- SrCd₂ [Imma]: WC density of electronic states g(E) within roughly 0.2 eV on either side of the Fermi level 0.670 states/eV per atom